{"formula": "In-Ga-Zn oxide (amorphous, 1:3:2 metal atomic ratio)", "case": "Ga atom (bonded to 4 O at 1.81 to 1.92 Å), defect-free, quenched sample 7", "xc": "r2SCAN with semicore states", "remark": "such values missed their lab check; a learned potential made the glass", "C_Q (e²qQ/h) of ⁷¹Ga [MHz]": 21.1}
{"formula": "bare Ru(0001) slab", "case": "reaction [C2H5S]* + HfCl4 → Cl* + [C2H5S]HfCl3 at a full inhibitor layer of ethanethiol (bound by EtSH → C2H5S* + ½ H2; 6.3 per nm²), 1.57 nm² cell, gas at 10 Pa", "xc": "transition-state theory on optB88-vdW//r2SCAN+rVV10", "remark": "not checked against measurements; from a constrained structure, not a true saddle; with estimated vibrations", "Arrhenius activation energy at 250 °C, relative to the adsorbed state [eV]": 1.69, "log10 of the rate constant from the adsorbed state in s⁻¹ at 250 °C": -4.2, "decadic logarithm of the reaction probability per incident molecule at 250 °C": -17.7}
{"formula": "diamond-cubic Ge", "sg": "Fd-3m", "case": "Si on Ge's site, at the measured lattice, charge 0", "xc": "r²SCAN", "remark": "such values missed their lab check; one k-point can split like atoms by about 0.3 eV", "initial-state Ge 2p core-level binding-energy shift relative to the perfect crystal, averaged over 4 atoms 2.4 Å from the defect center [eV]": -0.03, "initial-state Ge 2p core-level binding-energy shift relative to the perfect crystal, averaged over 11 atoms 4.0 Å from the defect center [eV]": 0.01}
{"formula": "TaF5 adsorbed on fluorinated monoclinic HfO2(-111), with 18.3 F per nm²", "case": "coverage 0.76 per nm², intact", "xc": "rev-vdW-DF2//r2SCAN+rVV10", "remark": "not checked against measurements; counts from the monomer, though the vapour can be largely dimers; the surface is metastable, as it has a lower form; a bond of the surface opens", "adsorption energy E_ads (negative = exothermic) [eV]": -0.99}
{"formula": "gaseous Si(OH)(OEt)3", "case": "name: triethoxy(hydroxy)silane", "xc": "ωB97M-V without VV10//ωB97X-D3(BJ)", "remark": "not checked against measurements", "mean static electronic polarizability ⟨α⟩ [Å³]": 16.7}
{"formula": "AlH3(NMe3) adsorbed on bare NiSi(010), in the setting Pnma, whose b is the shortest axis", "case": "coverage 0.89 per nm², reacted: split into AlC3H11N (on Ni and Si) and H (on Si), 1 Al-H bond opened", "xc": "vdW-DF2", "remark": "not checked against measurements; the thin slab distorts; the surface is metastable, as it has a lower form; other products may be lower", "reactive adsorption energy from the gas (negative if exothermic) [eV]": -1.67}
{"formula": "amorphous SiO2 with 4.1×10¹⁴ OH/cm²", "case": "(cyclopentadienyl)tris(dimethylamido)hafnium adsorbed on a full inhibitor layer of 1,2,4-triazole (bound by triazole + OH* → C2H2N3* + H2O; 3.4 per nm²), less one molecule per cell,, 1.45 nm² cell", "xc": "optB88-vdW//r2SCAN+rVV10", "remark": "not checked against measurements; one patch of a glass that a learned potential made; the slab has a lower form", "molecular E_ads, negative for exothermic adsorption [eV]": -1.18}
{"formula": "Al2Ru", "sg": "I4/mmm", "case": "r2SCAN structure", "xc": "r2SCAN + Boltzmann transport with a constant mean free path", "remark": "this method missed its lab check; its Fermi surface is small, so slight doping could change this greatly; it has a gap, or nearly one, in some functional, so may be no metal", "low-field Hall coefficient R0 for H ∥ a at T = 295 K [×10⁻¹⁰ m³/C]": 325, "ordinary part of the weak-field Hall coefficient at 295 K for H//c (RH < 0 if electron-like) [×10⁻¹⁰ m³/C]": 71.4, "ordinary Hall effect (OHE) coefficient averaged over orientations at 295 K (weak field, negative for electrons) [×10⁻¹⁰ m³/C]": 240}
{"formula": "amorphous InGaZnO4 (cooled at 270 K/ps)", "case": "Zn atom (bonded to 5 O; 3.85 Å from the defect) at an O vacancy (charge 0; the missing O was bonded to 2 In and 1 Zn; nearest metals Zn at 1.7 Å, In at 1.8 Å, In at 2.3 Å, Ga at 3.2 Å and Ga at 3.2 Å)", "xc": "r²SCAN", "remark": "not checked against measurements; a learned potential made the glass; with the core hole its sign may differ", "initial-state ΔBE(Zn 1s) vs. the Zn mean in the defect-free film [eV]": -0.14, "change in the atom's initial-state Zn 1s binding energy on introducing the defect [eV]": 0.05}
{"formula": "AlSb", "sg": "F-43m", "case": "slip by 1/6[11-2] on (111), in the glide set, under 3% compressive strain along the plane's normal, counting the work against that constant stress", "xc": "HSE06 on r2SCAN geometries", "remark": "not checked against measurements", "γ_usf with in-plane atomic positions held fixed and relaxation along the plane normal [mJ/m²]": 1245, "generalized stacking fault energy (GSFE) at the end of the slip path, relaxed only normal to the fault plane [mJ/m²]": 39.2}
{"formula": "first transition state in the aqueous oxidation of the Si-H bond of Si(SiH3)(PH2)(OH)-H (a cluster model of silicon with phosphorus) by peracetic acid", "case": "3 further explicit waters, etchant at 1 mol/L, multistep oxidation; at this point: Si-O forms and 2 H transfers", "xc": "B3LYP-D4/C-PCM", "length of the Si–H bond to the leaving group [Å]": 1.489, "imaginary frequency magnitude [cm⁻¹]": 73, "bond-forming Si–O distance [Å]": 2.185, "attack angle relative to the bond to the leaving group [°]": 72}
{"formula": "Zn-doped tetragonal (P42/nmc) ZrO2 with Zn on 3.12% of cation sites and compensating vacancies on 1.56% of O sites", "case": "stress-free, one quasi-random Zr31ZnO63 cell", "xc": "r2SCAN+rVV10", "mean Born dynamical charge of Zn [e]": 2.35, "mean Born dynamical charge of Zr [e]": 5.42, "mean Born dynamical charge of O [e]": -2.70}
{"formula": "zinc-blende BN", "case": "interstitial Al atom (Al_i)", "xc": "HSE06", "remark": "a lower state may be missing; the guest may have taken a host atom's site; a further charge may be stable; this method missed its lab check", "most positive stable charge state [e]": 3, "minimum stable charge state [e]": -1}
{"formula": "hydroxylated α-Al2O3 substrate, (0001) face, bridging OH site density 15.3 nm⁻²", "case": "reaction O-H* + O-TiCl3* → (O)2TiCl2* + HCl (later ligand exchange; following O-H* + TiCl4 → O-TiCl3* + HCl; the grafted Ti is bonded to one O and two OH of the surface), 1.37 nm² cell", "xc": "HSE06-D3(BJ)//r2SCAN+rVV10", "remark": "r2SCAN+rVV10 missed its lab check on barriers", "activation energy [eV]": 1.10, "reverse barrier from the adsorbed products [eV]": 0.37, "overall barrier height, largest energy difference between any state and a later, higher one, counting desorption [eV]": 1.32}
{"formula": "ferroelectric NbLiO3", "sg": "R3c", "case": "Si-on-O substitution (SiO)", "xc": "HSE06", "minimum Si–O interatomic distance in charge state +1 [Å]": 1.68, "Si dopant offset from the lattice site at q = +1 [Å]": 1.09, "minimum Si–O interatomic distance in charge state -1 [Å]": 1.69, "Si dopant offset from the lattice site at q = -1 [Å]": 0.76, "minimum Si–O interatomic distance in charge state -2 [Å]": 1.74, "Si dopant offset from the lattice site at q = -2 [Å]": 0.97}
{"formula": "In-Ga-Zn oxide (amorphous, 2:1:1 metal atomic ratio)", "case": "Ga atom (neighbours O at 1.84, 1.85, 1.86, 2.08 and 2.11 Å; nearest metal Zn at 2.87 Å; 2.54 Å from the defect) at interstitial H (charge +1; as a hydroxyl; nearest metals Zn at 2.5 Å, Ga at 2.5 Å, In at 2.6 Å, Ga at 2.7 Å and In at 2.8 Å)", "xc": "r²SCAN", "remark": "such values missed their lab check; a learned potential made the glass; the sign means little, as η is near 1", "C_Q (e²qQ/h) of ⁷¹Ga [MHz]": 21.1, "electric field gradient asymmetry parameter": 0.96}